Q: What does r2SCAN meta-GGA give for Ar_i in WC (space group P-6m2, no. 187) (a further low-energy defect structure, host C dislodged to an off-lattice position by Ar taking its site, 6 W and 8 C around the Ar atom, which lies 0.17 Å from the closest ideal C site)?
A: The smallest ħω of the three localized Ar modes in a rigid host lattice is 43 meV, the Ar vibrational energy ħω (middle of three modes, frozen host lattice) is 43 meV and the highest of the three localised-mode energies of argon (frozen host) is 54 meV.